Simulation summary

According to DFT (r2SCAN), the point defect V_{Rh}^{×} in MgTaRh2 [I4/mmm, #139] (32-atom supercell, elemental reference states) has a formation energy of 2.68 eV.

At the SevenNet-0 (machine-learned potential) level, the point defect V_{N}^{×} (site 5 of 7) in Sc4InAl2N7 [Cm, #8] (42-atom supercell, elemental reference states) shows a formation energy of 3.54 eV.

At the DFT (r2SCAN) level, a neutral Sb vacancy (next to 1 Ga and 3 In) in InGa3P2Sb2 [R3m] (32-atom cell, from the pure elements) (remark: doubtful) shows a formation energy of 1.16 eV.

At the SOGGA11 level, the point defect S_{Sn}^{×} (site 1 of 2) in PbSnSSe [Cm, #8] (36-atom supercell, elemental reference states) (remark: doubtful: it includes the strain energy of another functional's geometry) shows a formation energy of 1.88 eV.

At the DFT (PBEsol) level, a neutral In vacancy (next to 4 Sb) in In3Ga3PSb5 [Pmm2] (24-atom cell, from the pure elements) (remark: doubtful) shows a formation energy of 1.92 eV.

According to mBEEF, the point defect V_{P}^{×} (next to 4 Ga) in In2Ga3P3Sb2 [Cm, #8] (30-atom supercell, elemental reference states) (remark: doubtful: it includes the strain energy of another functional's geometry) has a formation energy of 2.55 eV.

According to PET-OMat-S (machine-learned potential), the point defect Zn_{Rh}^{×} (4-fold site) in La2Rh3ZnGe4 [P-4m2, #115] (30-atom supercell, elemental reference states) has a formation energy of 0.18 eV.

According to MS-PBEl, the point defect V_{Rh}^{×} in Ti2RhSi2 [P4/mbm, #127] (30-atom supercell, elemental reference states) (remark: doubtful: it includes the strain energy of another functional's geometry) has a formation energy of 3.79 eV.

At the DFT (r2SCAN) level, a neutral In vacancy (site 2 of 5) in In5AsSb4 [Cm] (30-atom cell, from the pure elements) (remark: doubtful) shows a formation energy of 2.76 eV.

At the DFT (r2SCAN) level, the point defect Te_{Sb}^{×} (site 4 of 4) in ordered Sb2Se0.5Te2.5 [Imm2, #44] (30-atom supercell, elemental reference states) (remark: doubtful: the cells may differ in a second way, such as a distortion that only some of them made, so their differences needn't come from the stated change) shows a formation energy of -0.51 eV.

At the hybrid DFT (HSE06) level, the point defect W_{Al}^{×} in V3W2Al [P4/mmm, #123] (24-atom supercell, elemental reference states) (remark: doubtful: it includes the strain energy of another functional's geometry) shows a formation energy of 0.62 eV.

According to DFT (PBEsol), the point defect V_{Nb}^{×} (site 1 of 5) in TaNb14Sn [P4/mmm, #123] (32-atom supercell, elemental reference states) has a formation energy of 2.79 eV.

At the r2SCAN-L level, the point defect Cu_{i}^{×} in MgHgZn4Te6 [Cm, #8] (36-atom supercell, elemental reference states) (remark: doubtful: it includes the strain energy of another functional's geometry) shows a formation energy of 1.74 eV.

According to AM05, a neutral Cu-on-Au antisite (next to 3 Bi, 2 Cu and 3 Sn) in Au2Cu2Sn3Bi [P3m1] (32-atom cell, from the pure elements) (remark: doubtful: it includes the strain energy of another functional's geometry) has a formation energy of 0.46 eV.

At the r2SCAN+SOC level, the point defect Hf_{i}^{×} in ordered Sc7Hf0.5Ti0.5 [Amm2, #38] (32-atom supercell, elemental reference states) shows a formation energy of 1.76 eV.

At the hybrid DFT (HSE06) level, the point defect Na_{Tl}^{×} (next to 4 K, 2 Na and 6 Tl) in K8Na3Tl13 [R-3m, #166] (24-atom supercell, elemental reference states) (remark: doubtful: it includes the strain energy of another functional's geometry) shows a formation energy of 0.64 eV.

At the DFT (r2SCAN) level, the point defect V_{Te}^{×} (5-fold site) in Sc4SbTe4 [C2/m, #12] (27-atom supercell, elemental reference states) shows a formation energy of 3.91 eV.

According to DFT (r2SCAN), the point defect Cu_{i}^{×} in TaWSSe3 [P-3m1, #164] (36-atom supercell, elemental reference states) (remark: doubtful: it includes the strain energy of another functional's geometry) has a formation energy of 0.77 eV.

According to rVV10, the point defect V_{Nb}^{×} in Ta2NbWS8 [P3m1, #156] (48-atom supercell, elemental reference states) has a formation energy of 5.20 eV.

At the r2SCAN+rVV10 level, the point defect V_{Cs}^{×} in CsRbPtC2 [P3m1, #156] (30-atom supercell, elemental reference states) shows a formation energy of 2.22 eV.

At the DFT (PBEsol) level, the point defect v_{Cu}^{×} in Ag2CuVTe4 [P-42m, #111] (32-atom supercell, elemental reference states) (remark: doubtful) shows a formation energy of 0.61 eV.

According to DFT (r2SCAN), the point defect V_{S}^{×} (site 2 of 2) in Cd3S2Te [P63mc, #186] (48-atom supercell, elemental reference states) has a formation energy of 3.09 eV.

At the SevenNet-l3i5 (machine-learned potential) level, the point defect Co_{i}^{×} in Rb2CoSe2 [Ibam, #72] (30-atom supercell, elemental reference states) (remark: not the ground state) shows a formation energy of 1.33 eV.

According to DFT-LDA, a neutral Se vacancy (site 5 of 5) in Mo4SSe5Te2 [P1] (24-atom cell, from the pure elements) (remark: doubtful: it includes the strain energy of another functional's geometry) has a formation energy of 3.45 eV.